Simulation summary

crystal; symmetry; system; functional; result
ordered Hf0.25Zr0.75O2; R-3m; -; SevenNet-0 (machine-learned potential); "elastic constant C44 134.0 GPa; Poisson's ratio (Hill average) 0.316; longitudinal speed of sound in a polycrystal 7.074 km/s; transverse speed of sound in a polycrystal 3.671 km/s; elastic Debye temperature 545.8 K"
KLaZr2O6; Pmm2; at 6 GPa; PBEsol; volume 13.4 Å³ per atom